{"formula": "densified amorphous SiO2", "case": "one Ne atom, at one cell's lowest site, centred 3.02 Å from the nearest atom of the undisturbed glass, closest contacts Ne to O 3.03 Å and Ne to O 3.05 Å, at rest", "xc": "r2SCAN+rVV10", "remark": "the glass is a bond-switching model", "highest harmonic eigenfrequency of the guest with the glass immobilised [cm-1]": 70, "guest harm. vib. freq. (2nd highest, glass fixed) [cm-1]": 50, "3rd highest harmonic vibrational wavenumber of the guest in the rigid glass [cm-1]": 40}
{"formula": "amorphous InGaZnO4 of low density (5.53 g/cm³)", "case": "In atom (bonded to 5 O; 3.20 Å from the defect) at interstitial H (charge -1; as H on metal; nearest metals Ga at 1.6 Å, Zn at 2.0 Å, Ga at 2.6 Å, Zn at 3.1 Å and In at 3.2 Å)", "xc": "LAK on r2SCAN geometries", "remark": "such values missed their lab check, which had only other elements; a learned potential made the glass; usually not the lowest form at this charge", "indium-115 quadrupolar coupling C_Q [MHz]": -212}
{"formula": "bare Ru(0001) surface", "case": "(1,3-cyclohexadiene)(p-cymene)ruthenium adsorbed on a full inhibitor layer of aniline (bound by aniline → C6H6N* + ½ H2; 1.9 per nm²), less one molecule per cell,, lateral cell area 1.57 nm², under 10 Pa of gas", "xc": "transition-state theory on optB88-vdW//r2SCAN+rVV10", "remark": "not checked against measurements; crowded by its periodic images; with estimated vibrations", "log10(θ) at adsorption-desorption equilibrium for the intact molecule, 250 °C, reactions ignored": 0.0}